DFT results

| Compound | Case | Functional | Remark | In 3d5/2 binding energy shift relative to the substrate peak [eV] |
|---|---|---|---|---|
| bare, unpassivated (110) InP | surface In atom (bonded to 3 P, and to O of the adsorbate; 0.4 Å below the adsorbate-free surface's top heavy atom) beside reacted H2O2 (split into O (on P) and H2O (on In)), coverage 0.68 per nm² | PBEsol ΔSCF on r²SCAN+rVV10 geometries | its lab check passed, but had no case like this; other products may be lower | -0.01 |